VMnRuCo [F-43m] | PBEsol+DMFT | maximum dynamically screened moment of a d shell in the paramagnetic state: 3.515 μB | maximum short-time (τ = 0) d-shell moment: 3.689 μB
ordered Ta$_{0.5}$Nb$_{0.5}$P$_2$ [P1] | PBEsol+DMFT | maximum dynamically screened moment of a d shell in the paramagnetic state: 0.000 μB | maximum short-time (τ = 0) d-shell moment: 1.695 μB | quasiparticle mass renormalization: 1.024
(100)-oriented Nb$_4$N$_5$ surface [I4/m], film thickness 3.4 Å | PBEsol+DMFT | maximum dynamically screened moment of a d shell in the paramagnetic state: 0.088 μB | maximum short-time (τ = 0) d-shell moment: 1.551 μB | quasiparticle mass renormalization: 1.068
Ca$_2$CuO$_3$ [Immm], H-on-O substitution ($\mathrm{H_{O}}$) (next to 1 Cu), 16.7% H-doped | PBEsol+DMFT | maximum dynamically screened moment of a d shell in the paramagnetic state: 0.006 μB | maximum short-time (τ = 0) d-shell moment: 0.259 μB
CrFe4Rh [F-43m], neutral Rh vacancy, 24-atom cell | PBEsol+DMFT | maximum dynamically screened moment of a d shell in the paramagnetic state: 3.941 μB | maximum short-time (τ = 0) d-shell moment: 4.111 μB
D019 WCo$_3$, As-on-W substitution ($\mathrm{As_{W}}$), substituted fraction x = 1/6 | PBEsol+DMFT | maximum dynamically screened moment of a d shell in the paramagnetic state: 0.231 μB | maximum short-time (τ = 0) d-shell moment: 1.457 μB
MgCrGaS4 [Imma], neutral Ga-on-Cr antisite, 28-atom cell | PBEsol+DMFT | maximum dynamically screened moment of a d shell in the paramagnetic state: 3.139 μB | maximum short-time (τ = 0) d-shell moment: 3.344 μB
(11$\bar{2}$0)-oriented KCrOsO$_6$ surface [P312], film thickness 7.6 Å | PBEsol+DMFT (remark: not the ground state) | maximum dynamically screened moment of a d shell in the paramagnetic state: 1.504 μB | maximum short-time (τ = 0) d-shell moment: 2.139 μB
V$_2$O$_3$ [C2/m] | PBEsol+DMFT | maximum dynamically screened moment of a d shell in the paramagnetic state: 1.316 μB | maximum short-time (τ = 0) d-shell moment: 1.936 μB | quasiparticle mass renormalization: 3.714
CoNi$_4$Pd [P4/mmm] | PBEsol+DMFT | maximum dynamically screened moment of a d shell in the paramagnetic state: 1.381 μB | maximum short-time (τ = 0) d-shell moment: 1.812 μB | quasiparticle mass renormalization: 2.755
LiCoPO$_4$ [C2/c] | PBEsol+DMFT | maximum dynamically screened moment of a d shell in the paramagnetic state: 2.885 μB | maximum short-time (τ = 0) d-shell moment: 2.905 μB
ScFe8Al3 [P3m1], neutral Sc-on-Al antisite (next to 3 Al, 12 Fe and 1 Sc), 36-atom cell | PBEsol+DMFT | maximum dynamically screened moment of a d shell in the paramagnetic state: 1.211 μB | maximum short-time (τ = 0) d-shell moment: 2.104 μB
(100)-oriented FePtNi$_2$ surface [I4/mmm], film thickness 7.3 Å | PBEsol+DMFT | maximum dynamically screened moment of a d shell in the paramagnetic state: 2.848 μB | maximum short-time (τ = 0) d-shell moment: 2.960 μB
phenacite-type Ge$_3$N$_4$, Fe-on-Ge substitution ($\mathrm{Fe_{Ge}}$), substituted fraction x = 1/18 | PBEsol+DMFT | maximum dynamically screened moment of a d shell in the paramagnetic state: 3.722 μB | maximum short-time (τ = 0) d-shell moment: 3.864 μB
CaCo4P2 [P42/mnm], neutral P vacancy, 28-atom cell | PBEsol+DMFT (remark: doubtful: the result may owe much to the strain of another method's geometry) | maximum dynamically screened moment of a d shell in the paramagnetic state: 0.524 μB | maximum short-time (τ = 0) d-shell moment: 1.495 μB
HfMoO$_4$ [I4$_1$/amd], Sb-on-Mo substitution ($\mathrm{Sb_{Mo}}$), substituted fraction x = 1/4 | PBEsol+DMFT | maximum dynamically screened moment of a d shell in the paramagnetic state: 1.881 μB | maximum short-time (τ = 0) d-shell moment: 2.213 μB
L21 MnFe$_2$Si, Ag-on-Mn substitution ($\mathrm{Ag_{Mn}}$), substituted fraction x = 1/8 | PBEsol+DMFT | maximum dynamically screened moment of a d shell in the paramagnetic state: 2.725 μB | maximum short-time (τ = 0) d-shell moment: 3.059 μB
VW$_4$CrN$_6$ [P3m1], Ni-on-Cr substitution ($\mathrm{Ni_{Cr}}$), substituted fraction x = 1/4 | PBEsol+DMFT | maximum dynamically screened moment of a d shell in the paramagnetic state: 2.178 μB | maximum short-time (τ = 0) d-shell moment: 2.783 μB
CoPt$_2$Ni [Pmm2], neutral Co vacancy ($\mathrm{V_{Co}}$), 32 atoms/cell | PBEsol+DMFT | maximum dynamically screened moment of a d shell in the paramagnetic state: 1.499 μB | maximum short-time (τ = 0) d-shell moment: 1.882 μB
CoNi$_2$Pd$_4$Sb [P4/mmm] | PBEsol+DMFT | maximum dynamically screened moment of a d shell in the paramagnetic state: 1.872 μB | maximum short-time (τ = 0) d-shell moment: 1.977 μB
Cr$_3$MoFe$_2$ [Amm2] | PBEsol+DMFT | maximum dynamically screened moment of a d shell in the paramagnetic state: 1.479 μB | maximum short-time (τ = 0) d-shell moment: 2.200 μB
La$_3$CrAlS$_7$ [P6$_3$], Cl-on-S substitution ($\mathrm{Cl_{S}}$) (site 1 of 3), substituted fraction x = 1/14 | PBEsol+DMFT | maximum dynamically screened moment of a d shell in the paramagnetic state: 4.605 μB | maximum short-time (τ = 0) d-shell moment: 4.651 μB
1T-NbTe$_2$ [P$\bar{3}$m1] | PBEsol+DMFT | maximum dynamically screened moment of a d shell in the paramagnetic state: 0.224 μB | maximum short-time (τ = 0) d-shell moment: 1.774 μB
(100)-oriented SrMnSb$_2$ surface [P4/nmm], film thickness 6.5 Å | PBEsol+DMFT (remark: not the ground state) | maximum dynamically screened moment of a d shell in the paramagnetic state: 3.166 μB | maximum short-time (τ = 0) d-shell moment: 3.398 μB